SnZrCl$_6$ (R$\bar{3}$) by AM05 => θ$_D$ from the mean sound velocity 183.1 K
SrMgZn2Si2 (P-3m1) by DFT (PBEsol) => density of states N(E) averaged over approximately E$_F$ ± 0.2 eV 0.216 states/eV per atom, polycrystalline shear modulus in the Voigt-Reuss-Hill approximation 33.34 GPa, E$_{VRH}$ 84.21 GPa, C11 139.7 GPa, C12 46.95 GPa, C13 39.70 GPa